With DFT (r2SCAN), we obtain for an O vacancy with added H near the interface of amorphous SiO2 on amorphous InGaZnO4 (model 2) (5.7 Å into the amorphous SiO2 from interface 2) (remark: one site in one model; the passivant doesn't stay bonded at the defect; binding against interstitial H probably comes from the glass's unlike sites, not an attraction; its depth differs with its charge; not checked against measurements) a binding energy (positive if bound) relative to interstitial H 5.0 Å into the amorphous SiO2 (Fermi level at mid-gap of amorphous InGaZnO4) of 0.33 eV.